Computed values

Crystal, Case, Theory, Remark, Result
"rock-salt MgO:Ga,Li with 1 Ga_Mg and 1 Li_Mg in 16 formula units", "stress-free I4/mmm structure, most stable ordering found, pseudocubic frame with a ≤ b ≤ c", PBEsol, the same calculation in PBEsol on the r2SCAN+rVV10 structure missed its lab check, electronic contribution to the permittivity along a 3.26; ε∞ along b 3.26; clamped-ion dielectric constant in the c direction 3.26
Nb–N hydrolysis step in wet etching of surface-oxidized niobium nitride by aqueous acid (H3O⁺ on the NbO(OH)2-NHNbO(OH)2 cluster), "microsolvated by 3 additional H2O, c(etchant) = 1 mol/L, bond hydrolysis", r2SCAN-D4/SMD//B3LYP-D4, "this method missed its lab check; includes the metal's uptake of water; the metal may hold too few waters; forms with a further bridge, which can be much lower, were left out", ΔG of the reactant complex vs. separated reactants (25 °C) -69.9 kJ mol⁻¹; activation free energy ΔG‡ for breaking the Nb-N bond at 25 °C (referenced to infinitely separated reactants) -44.8 kJ mol⁻¹; G(product complex) − G(separated reactants) at 25 °C -122.1 kJ mol⁻¹